DFT results

Task: estimate the ωB97M-V//ωB97X-D3(BJ) result for gaseous Al(OH)3 (name: trihydroxoaluminium).
Answer: O 2p AO contribution to the ionized MO (vertical ionization) 98 % and root-mean-square radius of the orbital emptied on vertical ionisation 1.8 Å

Task: estimate the ωB97M-V//ωB97X-D3(BJ) result for gaseous GeH3(OiPr) (name: isopropoxygermane).
Answer: O 2p AO contribution to the ionized MO (vertical ionization) 66 %, H 1s AO contribution to the ionized MO (vertical ionization) 17 %, C 2p AO contribution to the ionized MO (vertical ionization) 14 % and root-mean-square radius of the orbital emptied on vertical ionisation 1.6 Å

Q: What does ωB97M-V//ωB97X-D3(BJ) give for gaseous Ag(OH) (name: hydroxosilver)?
A: The O 2p AO contribution to the ionized MO (vertical ionization) is 92 %, the Ag 4d AO contribution to the ionized MO (vertical ionization) is 6 % and the root-mean-square radius of the orbital emptied on vertical ionisation is 1.1 Å.

Task: estimate the ωB97M-V//ωB97X-D3(BJ) result for gaseous InH2(OEt) (name: ethoxodihydridoindium).
Answer: O 2p AO contribution to the ionized MO (vertical ionization) 74 %, C 2p AO contribution to the ionized MO (vertical ionization) 12 %, H 1s AO contribution to the ionized MO (vertical ionization) 6 %, In 5p AO contribution to the ionized MO (vertical ionization) 4 % and root-mean-square radius of the orbital emptied on vertical ionisation 1.4 Å